DFT results

Formula & Symmetry & Functional & Calculated band gap [eV] \\
\hline
orthorhombic BaAg$_{2}$SnTe$_{4}$ & I222, No. 23 & DFT-HSE06 & 0.3 \\